compound  system  functional  remark  result
single Ti atom on S-deficient freestanding monolayer GaS, one S atom removed from the top surface  where it lands from above, in a periodic sheet of 63 atoms  HSE06+rVV10 on r2SCAN+rVV10 geometries  -  highest filled level relative to the vacuum (on the atom's side) -5.28 eV; lowest empty level relative to the vacuum (on the atom's side) -3.74 eV
one Ti atom on free-standing monolayer h-BN with a single B vacancy, at 4% biaxial tension  where it lands, in a periodic sheet of 71 atoms  HSE06+rVV10 on r2SCAN+rVV10 geometries  -  highest filled level relative to the vacuum (on the atom's side) -4.66 eV; lowest empty level relative to the vacuum (on the atom's side) -1.62 eV
single Mo atom on freestanding pristine monolayer GaS  where it lands, in a periodic sheet of 64 atoms  r2SCAN+rVV10  -  highest filled level relative to the vacuum (on the atom's side) -4.30 eV; lowest empty level relative to the vacuum (on the atom's side) -3.69 eV
single In atom on free-standing monolayer 1H-MoSe2 with one Se of the top layer substituted by O  where it lands from above, in a periodic sheet of 81 atoms  r2SCAN+rVV10  the spin state depends on the k-mesh  highest filled level relative to the vacuum (on the atom's side) -3.96 eV; lowest empty level relative to the vacuum (on the atom's side) -3.85 eV
one Ir atom on free-standing pristine monolayer h-BN, at 4% biaxial tension  where it lands, in a periodic sheet of 72 atoms  HSE06+rVV10 on r2SCAN+rVV10 geometries  -  highest filled level relative to the vacuum (on the atom's side) -5.49 eV; lowest empty level relative to the vacuum (on the atom's side) -3.24 eV
single K atom on freestanding 1T-HfS2 monolayer with two S vacancies at nearest sites on opposite faces  where it lands, in a periodic sheet of 46 atoms  HSE06+rVV10 on r2SCAN+rVV10 geometries  -  highest filled level relative to the vacuum (on the atom's side) -4.08 eV; lowest empty level relative to the vacuum (on the atom's side) -3.79 eV
Na single atom on free-standing 1L 1H-MoS2 with an opposite-face S divacancy at minimum separation, at 2% biaxial tensile strain  where it lands, in a periodic sheet of 79 atoms  r2SCAN+rVV10  -  highest filled level relative to the vacuum (on the atom's side) -4.99 eV; lowest empty level relative to the vacuum (on the atom's side) -4.36 eV
Pt adatom on a free-standing 1H-MoS2 monolayer with a single top-side S vacancy, biaxially stretched by 6%  where it lands from above, in a periodic sheet of 80 atoms  HSE06+rVV10 on r2SCAN+rVV10 geometries  -  highest filled level relative to the vacuum (on the atom's side) -5.99 eV; lowest empty level relative to the vacuum (on the atom's side) -5.16 eV
single Cu atom on Se-deficient freestanding monolayer InSe, one Se atom removed from the top surface  where it lands from above, in a periodic sheet of 63 atoms  HSE06+rVV10 on r2SCAN+rVV10 geometries  -  highest filled level relative to the vacuum (on the atom's side) -5.47 eV; lowest empty level relative to the vacuum (on the atom's side) -4.75 eV
single Sn atom on freestanding monolayer 1H-MoS2 with one Mo and three adjacent S atoms removed from the upper face  where it lands from above, in a periodic sheet of 77 atoms  HSE06+rVV10 on r2SCAN+rVV10 geometries  -  highest filled level relative to the vacuum (on the atom's side) -5.78 eV; lowest empty level relative to the vacuum (on the atom's side) -4.93 eV
single Ta atom on Se-deficient freestanding monolayer InSe, one Se atom removed from the top surface  where it lands from above, in a periodic sheet of 63 atoms  HSE06+rVV10 on r2SCAN+rVV10 geometries  -  highest filled level relative to the vacuum (on the atom's side) -5.55 eV; lowest empty level relative to the vacuum (on the atom's side) -4.20 eV
one yttrium atom on free-standing monolayer 1H-WS2 with a vacancy of one tungsten and all its six sulfur neighbours  where it lands, in a periodic sheet of 74 atoms  r2SCAN+rVV10  -  highest filled level relative to the vacuum (on the atom's side) -5.61 eV; lowest empty level relative to the vacuum (on the atom's side) -5.16 eV
one Au atom on defect-free freestanding single-layer 1T-PtSe2  where it lands, in a periodic sheet of 48 atoms  HSE06+rVV10 on r2SCAN+rVV10 geometries  the spin state depends on the k-mesh  highest filled level relative to the vacuum (on the atom's side) -5.33 eV; lowest empty level relative to the vacuum (on the atom's side) -4.75 eV
one Au atom on free-standing monolayer 1H-MoSe2 with a vacancy of one Mo and three of its Se neighbours (cut from the upper face)  where it lands from above, in a periodic sheet of 77 atoms  HSE06+rVV10 on r2SCAN+rVV10 geometries  -  highest filled level relative to the vacuum (on the atom's side) -5.58 eV; lowest empty level relative to the vacuum (on the atom's side) -4.66 eV
one Ru atom on free-standing monolayer h-BN with a single N vacancy  where it lands from above, in a periodic sheet of 71 atoms  HSE06+rVV10 on r2SCAN+rVV10 geometries  -  highest filled level relative to the vacuum (on the atom's side) -5.24 eV; lowest empty level relative to the vacuum (on the atom's side) -2.76 eV
one Sr atom on unsupported monolayer h-BN with a four-atom pore (one N and its three neighbours missing)  where it lands, in a periodic sheet of 68 atoms  r2SCAN+rVV10  -  highest filled level relative to the vacuum (on the atom's side) -5.71 eV; lowest empty level relative to the vacuum (on the atom's side) -5.05 eV
free-standing monolayer 1H-MoTe2 with O in place of one Te of the upper face  in a periodic sheet of 63 atoms  HSE06+rVV10 on r2SCAN+rVV10 geometries  -  highest filled level relative to the vacuum (upper face) -5.37 eV; lowest empty level relative to the vacuum (upper face) -3.89 eV
one In atom on defect-free freestanding single-layer 1T-SnS2  where it lands, in a periodic sheet of 48 atoms  HSE06+rVV10 on r2SCAN+rVV10 geometries  the spin state depends on the k-mesh  highest filled level relative to the vacuum (on the atom's side) -4.95 eV; lowest empty level relative to the vacuum (on the atom's side) -4.68 eV
lone Ir adatom on a suspended 1H-MoS2 sheet, one layer thick, with a 21.8° tilt boundary of pentagons and heptagons with Mo-Mo bonds  where it lands, in a periodic sheet of 120 atoms  HSE06+rVV10 on r2SCAN+rVV10 geometries  the cell has a second, opposite boundary; the spin state depends on the k-mesh  highest filled level relative to the vacuum (on the atom's side) -5.79 eV; lowest empty level relative to the vacuum (on the atom's side) -5.09 eV
single Pt atom on free-standing ML 1H-MoSe2 with one empty Se column  where it lands, in a periodic sheet of 79 atoms  HSE06+rVV10 on r2SCAN+rVV10 geometries  -  highest filled level relative to the vacuum (on the atom's side) -5.73 eV; lowest empty level relative to the vacuum (on the atom's side) -4.10 eV
one Li atom on free-standing monolayer 1T-HfS2 with two S vacancies, one in each face and as close as they can be  where it lands, in a periodic sheet of 46 atoms  HSE06+rVV10 on r2SCAN+rVV10 geometries  -  highest filled level relative to the vacuum (on the atom's side) -4.62 eV; lowest empty level relative to the vacuum (on the atom's side) -4.34 eV
single Na atom on freestanding pristine monolayer GaS  where it lands, in a periodic sheet of 64 atoms  r2SCAN+rVV10  the spin state depends on the k-mesh  highest filled level relative to the vacuum (on the atom's side) -2.83 eV; lowest empty level relative to the vacuum (on the atom's side) -2.73 eV
W adatom on a free-standing 1H-MoS2 monolayer with a single top-side S vacancy, biaxially stretched by 2%  where it lands from above, in a periodic sheet of 80 atoms  HSE06+rVV10 on r2SCAN+rVV10 geometries  -  highest filled level relative to the vacuum (on the atom's side) -5.68 eV; lowest empty level relative to the vacuum (on the atom's side) -4.70 eV
one Ag atom on free-standing monolayer 1H-MoS2 with Re in place of one Mo  where it lands, in a periodic sheet of 81 atoms  HSE06+rVV10 on r2SCAN+rVV10 geometries  -  highest filled level relative to the vacuum (on the atom's side) -4.47 eV; lowest empty level relative to the vacuum (on the atom's side) -4.00 eV